Computed values

According to r2SCAN+rVV10, a freestanding (111)-oriented film of cubic HfO2 (P-43m, 5 cation layers thick) (surface loading of 1 HF for every 44 Å² of each face) (remark: not checked against measurements; the film left that phase as it relaxed, and what it became depends on the search) has a change from the bulk in the spacing between cation layers 1 and 2 (counted from the surface, mean of both faces) of -0.1 % and a change from the bulk in the spacing between cation layers 2 and 3 (counted from the surface, mean of both faces) of 0.8 %. According to r2SCAN+rVV10, a free-standing (100) film of 6 cation layers cut from polar orthorhombic (Pca21) Hf0.5Zr0.5O2 (polar axis c, Hf and Zr in alternate planes, with 3 H2O taken up on each face per 26 Å² cell) (remark: not checked against measurements) has a change from the bulk in the spacing between cation layers 1 and 2 (counted from the polarization's positive face) of 0.4 %, a change from the bulk in the spacing between cation layers 2 and 3 (counted from the polarization's positive face) of 0.1 %, a change from the bulk in the spacing between cation layers 3 and 4 (counted from the polarization's positive face) of 0.0 %, a change from the bulk in the spacing between cation layers 4 and 5 (counted from the polarization's positive face) of 0.0 % and a change from the bulk in the spacing between cation layers 5 and 6 (counted from the polarization's positive face) of 0.2 %.